We ran DFT-PBEsol on rhombohedral SrB<sub>2</sub>HfO<sub>6</sub> (R-3c) and found that its lowest q = 0 optical phonon frequency ν<sub>opt</sub> (minus sign if imaginary) is 48.07 cm^-1, its mean clamped-ion dielectric constant is 3.364, its directionally averaged long-wavelength refractive index is 1.834 and its birefringence (n<sub>e</sub> − n<sub>o</sub>) is -0.144.

We ran DFT-PBEsol on hexagonal SrZnOTe (P6<sub>3</sub>mc) and found that its static dielectric constant ε<sub>0</sub> is 12.

When HfNbRuZn (I4/mmm) is calculated with optB88-vdW (remark: doubtful: it relaxed to a cell whose proportions differ from the given one's by over 8%), the E<sub>f</sub> is -0.3 eV atom⁻¹.

When monoclinic Ni<sub>3</sub>PdAg (C2/c) is calculated with DFT-r2SCAN, the average distance d<sub>avg</sub> from Pd to the 12 nearest atoms is 2.609 angstrom and the average distance d<sub>avg</sub> from Ni to the 12 nearest atoms is 2.631 angstrom.

When monoclinic InGaSTe<sub>2</sub> (Cc) (-1% biaxial strain in the (001) plane) is calculated with DFT-PBEsol, the E<sub>strain</sub> is 1.143 meV per atom and the ⟨σ<sub>∥</sub>⟩ (tension positive) is -0.627 GPa.

We ran HISS on rhombohedral CsLaIn<sub>2</sub>Br<sub>6</sub> (R3) and found that its lowest q = 0 optical phonon frequency ν<sub>opt</sub> (minus sign if imaginary) is 30.20 cm^-1.

When Zr3GaC (Pm-3m) is calculated with PET-MAD-S 1.6 (machine-learned potential), the E<sub>f</sub> is -0.7 eV atom⁻¹.

When rhombohedral Y<sub>2</sub>Sc<sub>3</sub>In<sub>2</sub>N<sub>7</sub> (R3m) (-1.5% biaxial strain in the (0001) plane) is calculated with r2SCAN+D3(BJ), the volume per atom is 12 Å³/atom.

When rhombohedral Sr<sub>2</sub>RuGa (R3m) (-1.5% biaxial strain in the (0001) plane) is calculated with WC+SOC, the DOS near E<sub>F</sub> (about ±0.2 eV) is 0.792 states/eV per atom and the mean Fermi speed is 3.701 10⁵ m/s.

When NiAuIn4 (P4/mmm) is calculated with OFR2, the DOS near E<sub>F</sub> (about ±0.2 eV) is 0.379 states/eV per atom.

When half-Heusler VNiSb (at 2.5 GPa) is calculated with DFT (LDA) (remark: without LO-TO splitting), the maximum zone-center phonon frequency (no LO-TO splitting) is 247 cm^-1.

We ran DFT-HSE06 on zinc-blende GaSb (F-43m) (-1.5% biaxial strain in the (110) plane) and found that its volume per atom is 28 Å³/atom.